* Ga₂ScN₃ in Immm, orthorhombic, keeping the ScIn₂N₃ lattice: DFT-HSE06 calculated smallest direct gap 1.417 eV
* CdAg₂SiS₂Se₂ in Fmm2, orthorhombic: DFT-HSE06 calculated smallest direct gap 1.719 eV
* Cu2ZnCdV2O8 in C2/m: DFT (LDA) calculated smallest direct gap 1.232 eV
* ZnHg4SSeTe3 in Cm: HISS calculated smallest direct gap 0.329 eV, hole mass (harmonic mean over directions) 0.337 m_e
* AgLaF4 in P4/mmm: DFT-HSE06 calculated smallest direct gap 4.808 eV
* Al₂Ga₃P₂Sb₃ in R3m, rhombohedral, +2.25% shear deformation between [112̄0] and [11̄00]: DFT-HSE06 calculated smallest direct gap 0.695 eV, energy relative to the unstrained cell 1.765 meV/atom, shear stress 0.992 GPa
* AlCl2I in C2/m, on the lattice of GaCl2I: GW (G0W0 from PBE) calculated smallest direct gap 6.411 eV
* vacancy-ordered double perovskite caesium hexachloroplumbate(IV) in Fm3̄m, cubic: B3PW91 calculated smallest direct gap 2.781 eV
* LuSbI₆ in C2, monoclinic, +2% biaxial strain parallel to (001), zero out-of-plane strain: rVV10 calculated smallest direct gap 2.394 eV
* BeCN₂ in I4̄m2, tetragonal, +1.5% (001) biaxial strain: TASK calculated smallest direct gap 5.450 eV
* HfBa₆O₈ in Fm3̄m, cubic, at p = 4 GPa: DFT-r2SCAN calculated smallest direct gap 2.883 eV
* BiYCd₂O₆ in R3, rhombohedral: GW (G0W0 from r2SCAN) calculated smallest direct gap 2.619 eV
* titanium(IV) sulfide in Pca2₁, orthorhombic, keeping the HfS₂ lattice: AM05 calculated smallest direct gap 0.458 eV
* cubic zinc telluride, -0.5% (001) biaxial strain: LDA (VWN) calculated smallest direct gap 0.997 eV; vs measured: unstrained ZnTe (cubic, F-43m): band gap 2.25 eV (300 K)
* arsenic mononitride in Cm, monoclinic: r2SCAN+D3(BJ) calculated smallest direct gap 2.481 eV
* MgPb₄S₅ in R3̄m, rhombohedral, at p = 2 GPa: AK13 calculated smallest direct gap 1.869 eV
* Cd₂CaRb₂Te₄ in C2/m, monoclinic: evGW0@PBEsol calculated smallest direct gap 2.373 eV
* Cu₂ScYO₂Te₂ in P4mm, tetragonal: TASK calculated smallest direct gap 1.812 eV
* ScPO4 in Cmmm, on the lattice of ScSbO4: HSEsol calculated smallest direct gap 1.691 eV
* HgCd₄S₄Se in R3m, rhombohedral: DFT-HSE06 calculated smallest direct gap 1.350 eV
* TiSiO4 in P2/c, on the lattice of SnSiO4: DFT-r2SCAN calculated smallest direct gap 2.704 eV
* thallous nitrate in R3m, rhombohedral, keeping the KNO₃ lattice: HSE12s calculated smallest direct gap 4.707 eV
* AlAg₂LiF₆ in Fm3̄m, cubic: TPSS calculated smallest direct gap 2.604 eV
* ordered GaP₀.₇₅As₀.₂₅ in P3m1, trigonal, +1% biaxial strain parallel to (112̄0), zero out-of-plane strain: SCAN+rVV10 calculated smallest direct gap 1.292 eV
* CaLiAs in P4/nmm, tetragonal: MS2 calculated smallest direct gap 1.508 eV
* Cu₂SrO₂ in I4₁/amd, tetragonal, +1.5% biaxial strain parallel to (001), zero out-of-plane strain: DFT-PBEsol calculated smallest direct gap 1.822 eV; vs measured: Cu2SrO2 (I41/amd): band gap 3.2 eV (p-type)
* ZnBaOTe in Cmcm, orthorhombic: DFT-r2SCAN calculated smallest direct gap 2.020 eV
* ZnHg₂CdTe₄ in P4̄m2, tetragonal: DFT-HSE06 calculated smallest direct gap 0.755 eV
* PdCs₂H₆ in Fm3̄m, cubic: r2SCAN+SOC calculated smallest direct gap 3.730 eV
* Rb₄SiCN₄ in C2/m, monoclinic, keeping the K₄SiCN₄ lattice: r2SCAN+SOC calculated smallest direct gap 1.851 eV
* Al5P4As in I-4m2, at 1 GPa: DFT-HSE06 calculated smallest direct gap 2.334 eV
* TlLi₅O₄ in P2/m, monoclinic: evGW0@r2SCAN calculated smallest direct gap 4.246 eV